Calculated properties

At the MACE-MPA-0 (machine-learned potential) level, PtPdSi [P3m1] shows a volume of 15.4 Å³ per atom.
At the PBE+D3(BJ) level, Mo2Se3Te [Pmn21] shows a formation energy of -0.56 eV per atom.
At the B3PW91 level, w-AlN (under uniaxial strain of +3% in the [11-20] direction, other dimensions fixed) shows a calculated band gap of 5.68 eV. In experiments on unstrained AlN (wurtzite, P63mc), the band gap is 6.2 eV (300 K, direct).
At the LDA level, GeSb [P4/mmm] shows a formation energy of 0.20 eV per atom.